Computed values

BaAg2HfS4 in I222 by r2SCAN and r2SCAN+rVV10 -> maximum polar-mode LO frequency ω_LO 377 1/cm
Cd4Te2SeS in I-42m by r2SCAN and r2SCAN+rVV10 -> maximum polar-mode LO frequency ω_LO 270 1/cm
rhombohedral SrSiF6 in R-3m, no. 166 by r2SCAN (remark: has imaginary modes) -> maximum polar-mode LO frequency ω_LO 840 1/cm
orthorhombic Li3AlGeO5 in Pna21, no. 33 by r2SCAN -> maximum polar-mode LO frequency ω_LO 914 1/cm